Computed values

With GGA-PBEsol, we obtain for BiInBa₂O₆ in Fm3̄m, no. 225 a K_0 of 127 GPa.
With GGA-PBEsol, we obtain for PtMn₃ in P6₃/mmc, no. 194 a minimum optical phonon frequency ω_min at the Γ point (imaginary modes negative) of 69.45 cm^-1.